Computed values

[HSE] Li3TaS4 [P-43m]: calculated smallest direct gap = 4.49 eV
[r2SCAN+D4] AlCl₃O₂S [No. 2]: density = 2.10 g/cm³, ΔE vs. competing phases = 44 meV/atom
[r²SCAN] LuNiSi2P [Cmmm], no spin: cell volume per atom = 15.3 Å³/atom
[r2SCAN+rVV10] ScSiTe3 [R-3]: density = 4.96 g/cm³, ΔE vs. competing phases = -47 meV/atom, atomization energy per atom = 4.11 eV atom⁻¹
[r²SCAN] intermetallic MgPdAl [No. 63]: cell volume per atom = 17.1 Å³/atom
[rev-vdW-DF2] H₃Li₃O₂ [No. 139]: cell volume per atom = 8.0 Å³/atom
[GGA-PBEsol] SrCuPF [P4/nmm]: magnetic moment per atom = 0.00 μ_B/atom
[r2SCAN+rVV10] rubidium zinc arsenide RbZn₄As₃ [No. 123]: density = 5.42 g/cm³, ΔE vs. competing phases = -18 meV/atom, atomization energy per atom = 2.48 eV atom⁻¹
[r²SCAN] potassium tungsten oxide K₂WO₄ [No. 12]: ε(0) = 7.1
[r²SCAN] aluminum germanide Al₃Ge [No. 194]: magnetic moment per atom = 0.00 μ_B/atom
[linear response in PBEsol] tantalum gallium carbide Ta₄GaC₃ [No. 166]: λep = 0.67
[r²SCAN] lithium phosphide LiP₅ [No. 38]: density = 1.93 g/cm³, atomization energy per atom = 3.26 eV atom⁻¹, electronic density of states at the Fermi level N(EF) = 0.044 per eV per atom
[HSE] BaF₃I₃Ra₂ [No. 67]: calculated VBM–CBM gap = 5.19 eV
[r²SCAN] sodium copper germanide NaCu₂Ge₂ [No. 139]: density = 5.75 g/cm³, ΔE vs. competing phases = 40 meV/atom, atomization energy per atom = 3.37 eV atom⁻¹, electronic density of states at the Fermi level N(EF) = 0.40 per eV per atom
[r2SCAN+rVV10] B₃CLi₄ [No. 164]: cell volume per atom = 10.0 Å³/atom
[r²SCAN] barium magnesium rhodium hydride BaMg₂RhH₈ [No. 47]: cell volume per atom = 11.4 Å³/atom
[r²SCAN] BCTi₂ [No. 166]: calculated VBM–CBM gap = 0.00 eV
[GGA-PBEsol] intermetallic ThIrSn [No. 189]: electron-phonon resistivity at 300 K = 37.5 μΩ·cm
[vdW-DF3-opt2] rutile-type IrO₂: magnetic moment per atom = 0.00 μ_B/atom
[HSE] TaOF3 [Cmcm]: calculated VBM–CBM gap = 4.82 eV
[HSE] CdO₃P [No. 162]: calculated VBM–CBM gap = 2.53 eV
[HSE] CaO₆PbTe [No. 149]: magnetic moment per atom = 0.00 μ_B/atom
[r²SCAN] intermetallic Na₄Pt₃ [No. 123]: density = 8.07 g/cm³, atomization energy per atom = 3.00 eV atom⁻¹, electronic density of states at the Fermi level N(EF) = 0.242 per eV per atom
[HSE] MoO₆TeZn [No. 18]: magnetic moment per atom = 0.00 μ_B/atom